Computed values

According to HSE06 ΔSCF, an Al atom (bonded to 3 O at 1.70 to 1.78 Å and 1 F at 1.76 Å; bonded to the added F; 2.0 Å into the amorphous Al2O3 from the interface) at an O vacancy with added H and F (charge +2; 0.1 Å into the amorphous Al2O3 from the interface) in a stack of amorphous InGaZnO₄ with an amorphous Al₂O₃ overlayer (remark: atoms' shifts narrowly missed their lab check; one small model of the interface; includes a wider rearrangement of the stack; the frozen core made Al's shifts 12% off in test molecules) has a ΔBE(Al 2p) vs. the interior mean of defect-free amorphous Al₂O₃ of 0.87 eV.
According to HSE06 ΔSCF on r2SCAN geometries, an Al–Hf defect pair (Al_Ga–Hf_Ga) in beta-Ga₂O₃ (charge +1, on the Ga site with 6 O at 1.94 to 2.07 Å, atom: Al with 6 O at 1.86 to 2.04 Å, part of the defect) (remark: such values missed their lab check, which had only other elements) has an Al 2p core-level shift with respect to Al_Ga in the 0 charge state of 0.49 eV.
At the r2SCAN ΔSCF on HSE06 geometries level, an Al atom (bonded to 3 N at 1.87 to 1.93 Å; 1.9 Å from the defect's centre; 3.5 Å into the Al0.25Ga0.75N from the interface at the Ga face (0001) of Al0.25Ga0.75N) at an N vacancy (charge 0; spin moment 1 μB; 4.0 Å into the Al0.25Ga0.75N from the interface at the Ga face (0001) of Al0.25Ga0.75N) in a stack of Al₂O₃/Al₀.₂₅Ga₀.₇₅N(0001) (remark: atoms' shifts narrowly missed their lab check; one small model of the interface; the glass has partly ordered; the mean of any spin-split line; includes a move of the unpaired electrons, which photoemission may not show; the frozen core made Al's shifts 12% off in test molecules) shows an Al 2p core-level shift relative to the same atom in the defect-free structure of 0.00 eV.
At the r2SCAN ΔSCF level, an Al–Ta defect pair (Al_Zr–Ta_Zr) in monoclinic ZrO₂ (space group P2₁/c, monoclinic) (charge 0, atom: Al with 6 O at 1.86 to 2.09 Å, part of the defect) (remark: such values missed their lab check, which had only other elements) shows an Al 2p core-level shift with respect to Al_Zr in the -1 charge state of 0.14 eV, an initial-state contribution to the Al 2p core-level shift relative to substitutional Al on the Zr site in charge state -1 of 0.13 eV and a final-state relaxation contribution to the Al 2p BE shift (reference: Al on the Zr sublattice at charge -1) of 0.01 eV.
According to HSE06 ΔSCF on r2SCAN geometries, a Cl–F defect pair (Cl_O–F_O) in alpha-Al₂O₃ (charge -2, atom: Al with 1 F at 1.78 Å, 2 O at 1.94 to 2.07 Å, 1 Al at 2.31 Å and 1 Cl at 2.48 Å, part of the defect) (remark: such values missed their lab check, which had only other elements) has an Al 2p binding energy shift with respect to the pristine bulk of -3.73 eV.
At the r2SCAN ΔSCF level, Al on Ti's site next to Y on Ti's site in anatase TiO2 (space group I41/amd) (charge -2, atom: Al with 6 O at 1.85 to 1.94 Å, part of the defect) (remark: such values missed their lab check, which had only other elements) shows an Al 2p core-level shift with respect to Al_Ti in the -1 charge state of -0.19 eV, an initial-state contribution to the Al 2p core-level shift relative to substitutional Al on the Ti site in charge state -1 of -0.20 eV and a final-state relaxation contribution to the Al 2p BE shift (reference: Al on the Ti sublattice at charge -1) of 0.01 eV.
According to r2SCAN ΔSCF, an Al–Li defect pair (Al_Ga–Li_Ga) in wurtzite GaN (space group P6₃mc, hexagonal) (charge -2, atom: Al with 4 N at 1.82 to 1.91 Å, part of the defect) (remark: such values missed their lab check, which had only other elements) has an Al 2p core-level shift with respect to Al_Ga in the 0 charge state of -1.02 eV, an initial-state contribution to the Al 2p core-level shift relative to substitutional Al on the Ga site in charge state 0 of -1.02 eV and a final-state relaxation contribution to the Al 2p BE shift (reference: Al on the Ga sublattice at charge 0) of 0.00 eV.
According to r2SCAN ΔSCF on HSE06 geometries, an Al atom (bonded to 5 O at 1.71 to 2.08 Å; 3.2 Å from the defect's centre; 0.8 Å into the amorphous Al2O3 from the interface) at an O vacancy (charge +2; 0.1 Å into the amorphous Al2O3 from the interface) in a stack of amorphous Al₂O₃ with an amorphous HfO₂ overlayer (remark: atoms' shifts narrowly missed their lab check; one small model of the interface; includes a wider rearrangement of the stack; atoms move off their sites; a lower structure may be missing; the frozen core made Al's shifts 12% off in test molecules) has an Al 2p core-level shift relative to the same atom in the defect-free structure of 0.29 eV.
According to PBEsol ΔSCF on HSE06 geometries, an Al atom (bonded to 4 O at 1.75 to 1.84 Å; 1.9 Å from the defect's centre; 0.9 Å into the amorphous Al2O3 from the interface) at an O vacancy (charge 0; 0.1 Å into the amorphous Al2O3 from the interface) in a stack of non-crystalline Al₂O₃ on (001)-oriented In₂O₃ in the bixbyite structure (remark: atoms' shifts narrowly missed their lab check; one small model of the interface; includes a wider rearrangement of the stack; the frozen core made Al's shifts 12% off in test molecules) has a ΔBE(Al 2p) vs. the interior mean of defect-free amorphous Al₂O₃ of -0.17 eV, an initial-state component of the Al 2p binding-energy shift, referenced to the average peak position inside the pristine a-Al₂O₃ of 0.04 eV and a final-state relaxation component of the aluminum 2p photoemission shift from the average line inside the amorphous Al₂O₃ before the defect is introduced of -0.21 eV.
According to HSE06 ΔSCF, an Al atom (bonded to 2 O at 1.78 to 1.84 Å, 1 C at 2.00 Å and 1 Al at 2.49 Å; 2.0 Å from the defect's centre; 1.1 Å into the amorphous Al2O3 from the interface at the C face (000-1) of 4H-SiC) at an O vacancy (charge -2; 1.8 Å into the amorphous Al2O3 from the interface at the C face (000-1) of 4H-SiC) in a stack of Al2O3 on 4H-SiC(0001) (remark: atoms' shifts narrowly missed their lab check; one small model of the interface; the frozen core made Al's shifts 12% off in test molecules) has a ΔBE(Al 2p) vs. the interior mean of defect-free amorphous Al₂O₃ of -3.06 eV.
At the HSE06 ΔSCF level, an Al atom (bonded to 5 O at 1.82 to 1.92 Å; 1.9 Å from the defect's centre; 4.9 Å into the amorphous Al2O3 from the interface) at an O vacancy (charge +2; 4.3 Å into the amorphous Al2O3 from the interface) in a stack of Al₂O₃/Si(001) stack (remark: atoms' shifts narrowly missed their lab check; one small model of the interface; includes a wider rearrangement of the stack; an unsure alignment; the frozen core made Al's shifts 12% off in test molecules) shows an Al 2p core-level shift relative to the same atom in the defect-free structure of 0.94 eV.
According to PBEsol ΔSCF on HSE06 geometries, an Al atom (bonded to 3 O at 1.67 to 1.78 Å and 1 F at 1.76 Å; bonded to the added F; 1.2 Å into the amorphous Al2O3 from the interface) at an O vacancy with added 2 F (charge 0; 1.8 Å into the amorphous Al2O3 from the interface) in a stack of amorphous SiO₂ with an amorphous Al₂O₃ overlayer (remark: atoms' shifts narrowly missed their lab check; one small model of the interface; includes a wider rearrangement of the stack; the frozen core made Al's shifts 12% off in test molecules) has an Al 2p core-level shift relative to the same atom in the defect-free structure of 0.55 eV, an initial-state term of ΔEB(Al 2p) relative to the same atom in the defect-free model of 0.41 eV and a final-state (screening) contribution to the Al 2p binding energy shift relative to the same atom in the defect-free structure of 0.14 eV.
At the HSE06 ΔSCF level, an Al atom (bonded to 4 O at 1.72 to 2.08 Å; 1.8 Å from the defect's centre; 1.6 Å into the amorphous Al2O3 from the interface) at an O vacancy (charge 0; 2.0 Å into the amorphous Al2O3 from the interface) in a stack of amorphous Al₂O₃ with an amorphous ZrO₂ overlayer (remark: atoms' shifts narrowly missed their lab check; one small model of the interface; the frozen core made Al's shifts 12% off in test molecules) shows a ΔBE(Al 2p) vs. the interior mean of defect-free amorphous Al₂O₃ of -1.16 eV.
At the HSE06 ΔSCF on r2SCAN geometries level, an Al–B defect pair (Al_C–B_C) in cubic diamond (C) (charge 0, atom: Al with 3 C at 1.78 Å and 1 B at 1.93 Å, part of the defect) (remark: such values missed their lab check, which had only other elements; one k-point can split like atoms by about 0.3 eV) shows an Al 2p core-level shift with respect to Al_C in the -1 charge state of 2.55 eV.
At the PBEsol ΔSCF on r2SCAN geometries level, an O–O defect pair (O_As–O_As) in zinc-blende AlAs (space group F4̄3m, cubic) (charge +2, atom: Al with 2 O at 1.89 Å and 2 As at 2.58 Å, 1.9 Å from the defect) (remark: such values missed their lab check, which had only other elements; one k-point can split like atoms by about 0.3 eV) shows an Al 2p binding energy shift with respect to the pristine bulk of 2.04 eV.
According to LAK ΔSCF on r2SCAN geometries, an Al atom (bonded to 5 O at 1.75 to 1.99 Å; bonded to the added O; 3.8 Å into the amorphous Al2O3 from the electrode's outer plane) at interstitial O (2.0 Å into the amorphous Al2O3 from the electrode's outer plane) in a stack of amorphous Al₂O₃ capacitor with TaN(001) electrodes and 4.8 excess O atoms per nm² (remark: atoms' shifts narrowly missed their lab check; one small model of the interface; the stack has a lower, rebuilt form; includes a wider rearrangement of the stack; atoms move off their sites; the shift's zero is unsure by a few tenths of an eV; the frozen core made Al's shifts 12% off in test molecules) has an Al 2p CLS vs. the mean BE 3–5.5 Å from the metal in defect-free a-Al₂O₃ of -0.78 eV.
According to HSE06 ΔSCF, an Al atom (bonded to 1 Ga at 2.41 Å and 3 As at 2.46 Å; bonded to the added Ga; 3.5 Å into the Al0.25Ga0.75As from the interface) at Ga on As's site (charge -1; spin moment 1 μB; 4.9 Å into the Al0.25Ga0.75As from the interface) in a stack of pseudomorphic Al0.25Ga0.75As on GaAs(001) (remark: atoms' shifts narrowly missed their lab check; one small model of the interface; the alloy is an ordered stand-in; the mean of any spin-split line; not converged with the cell's size; the frozen core made Al's shifts 12% off in test molecules) has an Al 2p core-level shift relative to the mean binding energy inside defect-free Al₀.₂₅Ga₀.₇₅As of -1.08 eV.
At the r2SCAN ΔSCF on HSE06 geometries level, an Al atom (bonded to 3 O at 1.82 to 1.90 Å and 2 Al at 2.66 to 2.83 Å; 1.2 Å from the defect's centre; 3.7 Å into the amorphous Al2O3 from the interface) at an O vacancy (charge 0; 2.8 Å into the amorphous Al2O3 from the interface) in a stack of As-terminated In₀.₅Ga₀.₅As(001) capped with Al₂O₃ (remark: atoms' shifts narrowly missed their lab check; one small model of the interface; the alloy is an ordered stand-in; a final state kept from drawing electrons into an empty level; the frozen core made Al's shifts 12% off in test molecules; not converged with the cell's size) shows a ΔBE(Al 2p) vs. the interior mean of defect-free amorphous Al₂O₃ of -0.61 eV.
At the HSE06 ΔSCF level, an Al atom (bonded to 1 H at 1.75 Å and 4 N at 1.93 to 2.00 Å; bonded to the added H; 3.2 Å into the Al0.25Ga0.75N from the interface at the metal face (0001) of Al0.25Ga0.75N) at interstitial H (charge -1; 2.6 Å into the Al0.25Ga0.75N from the interface at the metal face (0001) of Al0.25Ga0.75N) in a stack of Si₃N₄ on polar-face Al₀.₂₅Ga₀.₇₅N (remark: atoms' shifts narrowly missed their lab check; one small model of the interface; the frozen core made Al's shifts 12% off in test molecules) shows an Al 2p core-level shift relative to the mean binding energy inside defect-free Al₀.₂₅Ga₀.₇₅N of -0.77 eV.
At the r2SCAN ΔSCF level, an Al atom (bonded to 4 O at 1.73 to 1.98 Å; 2.1 Å from the defect's centre; 3.6 Å into the amorphous Al2O3 from the electrode's outer plane) at an O vacancy (2.1 Å into the amorphous Al2O3 from the electrode's outer plane) in a stack of amorphous Al₂O₃ capacitor with TiN(001) electrodes and 5.2 excess O atoms per nm² (remark: atoms' shifts narrowly missed their lab check; one small model of the interface; the stack has a lower, rebuilt form; the shift's zero is unsure by a few tenths of an eV; the frozen core made Al's shifts 12% off in test molecules) shows an Al 2p CLS vs. the mean BE 3–5.5 Å from the metal in defect-free a-Al₂O₃ of 0.89 eV.
According to r2SCAN ΔSCF, an Al–F defect pair (Al_Si–F_C) in 4H-SiC (4H polytype, charge 0, on the C site with 4 Si at 1.89 Å and the Si site with 4 C at 1.89 to 1.90 Å, atom: Al with 1 F at 1.85 Å and 3 C at 1.93 to 1.95 Å, part of the defect) (remark: such values missed their lab check, which had only other elements) has an Al 2p core-level shift with respect to Al_Si in the -1 charge state of 1.47 eV, an initial-state contribution to the Al 2p core-level shift relative to substitutional Al on the Si site in charge state -1 of 1.36 eV and a final-state relaxation contribution to the Al 2p BE shift (reference: Al on the Si sublattice at charge -1) of 0.11 eV.